First-principles data

With PBEsol on HSE06 geometries, we obtain for a Si dangling bond (backed by three O) (charge 0; spin moment 1 μB; 3.1 Å into the amorphous SiO2 from the interface; nearest its centre are Si at 0.0 Å, O at 1.6 Å and O at 1.6 Å) in a stack of SiO2 on (001) silicon (remark: atoms' shifts narrowly missed their lab check; one small model of the interface) an initial-state Si 2p binding-energy shift caused by the defect (one atom 0.0 Å from the defect's centre) of 0.33 eV, an initial-state O 1s binding-energy shift caused by the defect (mean over 2 atoms 1.6 Å from the defect's centre) of 0.08 eV, an initial-state O 1s binding-energy shift caused by the defect (one atom 1.7 Å from the defect's centre) of 0.12 eV, an initial-state Si 2p binding-energy shift caused by the defect (mean over 2 atoms 3.0 Å from the defect's centre) of 0.02 eV, an initial-state Si 2p binding-energy shift caused by the defect (one atom 3.2 Å from the defect's centre) of 0.02 eV and an initial-state O 1s binding-energy shift caused by the defect (one atom 3.4 Å from the defect's centre) of 0.01 eV.